Computed values

Formula & System & Functional & Remark & Result \\
\hline
a-In-Ga-O (cation ratio In:Ga = 1:1) & O atom (bonded to 2 In and 1 Ga; to 2 In and 2 Ga without the defect; 1.57 Å from the defect) at an O vacancy holding two H (charge +2; as one H on metal and a hydroxyl; the missing O was bonded to 1 In and 2 Ga; nearest metals In at 2.0 Å, Ga at 2.2 Å, Ga at 2.2 Å, Ga at 3.2 Å and In at 3.3 Å) & HSE06 on r2SCAN geometries & such values missed their lab check; a learned potential made the glass; the structure isn't a minimum in HSE06 & ¹⁷O NMR quadrupolar coupling parameter C_Q 3.22 MHz \\
amorphous form of InGaZnO$_{4}$ & O atom (bonded to 2 In, 1 Ga and 1 Zn; 3.47 Å from the defect) at an O vacancy (charge 0; the missing O was bonded to 2 In and 1 Zn; nearest metals Zn at 1.7 Å, In at 1.8 Å, In at 2.2 Å, Zn at 2.7 Å and Zn at 3.1 Å) & LAK on r2SCAN geometries & such values missed their lab check; a learned potential made the glass & ¹⁷O NMR quadrupolar coupling parameter C_Q -2.83 MHz \\
amorphous 3:1:2 indium-gallium-zinc oxide & O atom (bonded to 3 In and 1 Zn at 2.02 to 2.32 Å), no defects, quench #5 & r²SCAN & such values missed their lab check; a learned potential made the glass & ¹⁷O NMR quadrupolar coupling parameter C_Q 1.79 MHz; asymmetry parameter η of the electric field gradient tensor 0.57 \\
amorphous In-Ga-Zn oxide (In:Ga:Zn = 4:2:3) & O atom (neighbours Ga at 1.81 Å (which has 4 O), Zn at 2.03 Å (4 O), In at 2.04 Å (6 O); 2.33 Å from the defect) at interstitial H (charge -1; as H on metal; nearest metals Zn at 1.6 Å, Zn at 2.0 Å, Ga at 2.5 Å, In at 3.2 Å and In at 3.2 Å) & LAK on r2SCAN geometries & such values missed their lab check; a learned potential made the glass; usually not the lowest form at this charge & ¹⁷O NMR quadrupolar coupling parameter C_Q -3.47 MHz; asymmetry parameter η of the electric field gradient tensor 0.74 \\
amorphous 2:1:1 indium-gallium-zinc oxide & O atom (bonded to 3 In and 1 Ga at 1.97 to 2.29 Å), no defects, quench #6 & LAK on r2SCAN geometries & such values missed their lab check; a learned potential made the glass & ¹⁷O NMR quadrupolar coupling parameter C_Q -1.45 MHz \\
amorphous form of In$_{2}$O$_{3}$ & O atom (bonded to 4 In at 2.08 to 2.34 Å), no defects, quench #4 & r2SCAN with semicore states & such values missed their lab check; a learned potential made the glass & ¹⁷O NMR quadrupolar coupling parameter C_Q 2.80 MHz \\
amorphous In-Ga-Zn oxide (In:Ga:Zn = 1:1:2) & O atom (bonded to 2 In and 1 Zn; 3.71 Å from the defect) at interstitial H (charge -1; as H on metal; nearest metals Ga at 1.6 Å, Zn at 2.1 Å, Ga at 2.6 Å, Zn at 2.7 Å and Ga at 3.1 Å) & HSE06 on r2SCAN geometries & such values missed their lab check; a learned potential made the glass; usually not the lowest form at this charge & ¹⁷O NMR quadrupolar coupling parameter C_Q 5.26 MHz \\
a-Ga-Zn-O (cation ratio Ga:Zn = 1:1) & O atom (bonded to 3 Ga; 3.51 Å from the defect) at interstitial H (charge -1; as H on metal; nearest metals Zn at 1.6 Å, Ga at 2.2 Å, Ga at 2.4 Å, Ga at 2.9 Å and Ga at 3.0 Å) & LAK on r2SCAN geometries & such values missed their lab check; a learned potential made the glass; usually not the lowest form at this charge & ¹⁷O NMR quadrupolar coupling parameter C_Q 3.94 MHz \\